Simulation summary

DFT (r2SCAN) predicts that cubic Zr₃NpBa₄O₁₂ (Im3̄m, no. 229) has an E_above_hull of 21 meV/atom, an E_coh per atom of 6.72 eV atom⁻¹, a mass per unit volume of 6.71 g/cm^3 and a ΔHf (incl. SOC) of -3.536 eV atom⁻¹.